Nb₃Ru₅B₂ (P4/mbm), P_{B} defect, 1 in 8 by r2SCAN → lattice constant a 9.486 Å, lattice constant c 2.992 Å, mean distance from the doped site to its 6 nearest neighbours 2.249 Å, change in volume per atom 1.448 %
Nb₆CoRh (Pm-3) by LDA → density of states within about 0.4 eV of the Fermi level 0.975 states/eV per atom, energy of mixing from Nb3Rh and Nb3Co in the Pm-3n structure 4.678 meV/atom
ordered Ta₁.₅Nb₁.₅Pt (R32) by SOGGA → reflectance at 589 nm 63.35 %, refractive index at 589 nm 4.169, extinction coefficient at 589 nm 4.334, refractive index at 193 nm 2.067, extinction coefficient at 193 nm 2.680
CaMnIn₅ (P4/mmm) by LDA → density of states within about 0.4 eV of the Fermi level 0.553 states/eV per atom, largest spin moment on one atom 3.317 μB
TiCoGe₂ (P4/nmm) by r2SCAN → density of states within about 0.2 eV of the Fermi level 0.557 states/eV per atom
Ti₄NbMo₃C₄ (R3m), V_{C}[0] defect (next to 2 Mo, 1 Nb and 3 Ti), 24-atom cell by r2SCAN → mean outward shift of the defect site's first shell of neighbours 0.039 Å, largest shift of a host atom 0.236 Å
EuHgSnS4 (Ama2), Al substituting for Hg, 1 in 4 by HSE06 → density of states within about 0.4 eV of the Fermi level 0.026 states/eV per atom, spin polarisation near the Fermi level 5.14 %, net spin moment of the cell 27 μB, largest spin moment on one atom 6.955 μB
In₇As₃Sb₄ (C2/m) by r2SCAN → lattice constant a 13.75 Å, lattice constant b 4.145 Å, lattice constant c 12.79 Å